DFT results

| crystal | system | method | Voronoi spin population of the atom [electrons] |
|---|---|---|---|
| diamond cubic Si | C-Pt pair (C(i)–Pt(Si)), charge -1, spin 1/2, about Cs symmetry, nucleus: Pt with 5 Si at 2.35 to 2.51 Å, part of the defect, 3.47 Å from the atom with the most spin | DD-PBE0 on HSE06 geometries | 0.004 |